Calculated properties

Q: What does r²SCAN give for MgCd2TeO6 in P21/c?
A: The V_zz(Te) is 1.20 ×10²¹ V/m² and the EFG asymmetry (Te) is 0.35.

Task: estimate the r²SCAN result for CePrN2 in R-3m.
Answer: plasma frequency ω_p 2.48 eV, rms Fermi velocity ⟨v_F²⟩^(1/2) 2.75 ×10⁵ m/s, electrical resistivity times electron MFP 25.8 ×10⁻¹⁶ Ω m², minimum plasma frequency 1.94 eV, max. plasma freq. 2.71 eV and best-axis ρλ 21.9 ×10⁻¹⁶ Ω m²

Task: estimate the r²SCAN result for Ga₂Mn₃MoC₂ in P3m1.
Answer: ΔE_f -0.15 eV per atom

Q: What does r2SCAN+rVV10 give for UTe2Br2 in C2/m?
A: The size of the spin moment per uranium atom with spin-orbit interaction included is 2.00 μ_B.

Task: estimate the r2SCAN+U result for InFeZn₃O₆ in R3m.
Answer: ΔE_f -1.75 eV per atom

Q: What does r²SCAN give for Cu₂Ba₃ in P3̄m1?
A: The shortest Ba–Cu distance is 3.37 Å.

Task: estimate the r2SCAN+rVV10 shifted to the HSE06 gap result for Rb2Sn2(NH3) in P21/c.
Answer: static refractive index n(0) 2.76, high-frequency dielectric constant 7.61, n(589 nm) 4.17, long-wavelength birefringence 0.062, refractive-index anisotropy at 589 nm 0.589 and direct-transition absorption onset at α = 1 × 10⁴ cm⁻¹ 1.90 eV

Q: What does r²SCAN give for Sr3InAlO6 in R-3c?
A: The energy separation between the two highest valence bands is 0.00 eV.